Computed values

| Crystal | Symmetry | observed | Functional | Remark | Result |
|---|---|---|---|---|---|
| GeCO₄ | P2₁ | - | RPBE+D3 | doubtful: it includes the strain energy of another functional's geometry | formation energy -1.11 eV/atom |
| TlCaCl₃ | Pm-3m | TlCaCl3 (phase not stated): density = 3.77 g/cm³ | DFT (LDA) | - | density 4.194 g cm⁻³; average nearest-neighbor distance 2.804 Å; lattice parameter along the a axis 5.179 Å; mean bond length between the Tl site and its 12 nearest neighbours 3.662 Å |